First-principles data

- amorphous HfO2 with 6.7 OH/nm², reaction C3H9Si* + H2O → C3H10OSi + H* at a full inhibitor layer of methoxytrimethylsilane (bound by SiMe3(OMe) + H* → SiC3H9* + CH4O; 2.5 per nm²), 1.19 nm² cell, gas at 10 Pa: transition-state theory on HSE06-D3(BJ)//r2SCAN+rVV10 (remark: r2SCAN+rVV10 missed its lab check on layers' densities and losses; one patch of a glass that a learned potential made; with estimated vibrations) log k (base 10, k in s⁻¹) for the surface reaction from the adsorbed state at 250 °C -7.2
- amorphous SiO2 with 4.1 OH/nm², reaction MoF6 → MoF5* + F* at a full inhibitor layer of acetic acid (bound by AcOH + OH* → C2H3O2* + H2O; 3.4 per nm²), 1.45 nm² cell, gas at 10 Pa: transition-state theory on rev-vdW-DF2//r2SCAN+rVV10 (remark: not checked against measurements; an unconfirmed saddle; one patch of a glass that a learned potential made; the slab has a lower form; with estimated vibrations) log k (base 10, k in s⁻¹) for the surface reaction from the adsorbed state at 400 °C 2.3
- β-phase Si3N4(0001) covered by 6.0 OH and 6.0 NH per nm², reaction O-H* + HfCpCl3 → O-HfCl3* + CpH (HfCpCl3 = trichloro(cyclopentadienyl)hafnium), 1.50 nm² cell, gas at 10 Pa: transition-state theory on optB88-vdW//r2SCAN+rVV10 (remark: r2SCAN+rVV10 missed its lab check on sticking probabilities; includes a surface proton's move; the slab has a lower form; with estimated vibrations) log k (base 10, k in s⁻¹) for the surface reaction from the adsorbed state at 250 °C -2.0
- amorphous Al2O3 with 7.2 OH per nm², reaction Mo(CO)6 → Mo(CO)5* + CO at a full inhibitor layer of ethanol (bound by EtOH + OH* → C2H5O* + H2O; 5.4 per nm²), less one molecule per cell,, 1.11 nm² cell, gas at 10 Pa: transition-state theory on rev-vdW-DF2//r2SCAN+rVV10 (remark: not checked against measurements; an unconfirmed saddle; one patch of a glass that a learned potential made; the slab has a lower form; with estimated vibrations) log k (base 10, k in s⁻¹) for the surface reaction from the adsorbed state at 250 °C -18.3